When an O vacancy near the interface of SiO2 on polar Al0.25Ga0.75N surfaces (3.6 Å into amorphous SiO2 from interface 1 (metal-polar Al0.25Ga0.75N(0001)/SiO2), site bonded to 2 Si) is calculated with HSE06 (remark: one site in one model; this method missed its lab check), the Franck–Condon (vertical) charge transition level, +1 → +2, above the Al0.25Ga0.75N valence band edge is 0.54 eV, the reorganisation energy released in charge state +2 after vertical charge transition from +1 is 1.99 eV and the mass-weighted displacement ΔQ between charge states +2 and +1 is 3.7 amu^½ Å.
When N vacancy close to the Al0.25Ga0.75N(0001)/Al2O3 interface (6.1-Å depth in Al0.25Ga0.75N relative to interface 2, (000-1) (N-polar) Al0.25Ga0.75N face adjoining Al2O3, bonded to 1 Al plus 3 Ga atoms) is calculated with HSE06 (remark: one site in one model; a metastable level; this method missed its lab check), the Franck–Condon (vertical) charge transition level, +2 → +1, above the Al0.25Ga0.75N valence band edge is 1.63 eV, the reorganisation energy released in charge state +1 after vertical charge transition from +2 is 1.03 eV, the Franck–Condon (vertical) charge transition level, +1 → +2, above the Al0.25Ga0.75N valence band edge is -0.34 eV, the reorganisation energy released in charge state +2 after vertical charge transition from +1 is 0.93 eV and the mass-weighted displacement ΔQ between charge states +2 and +1 is 3.4 amu^½ Å.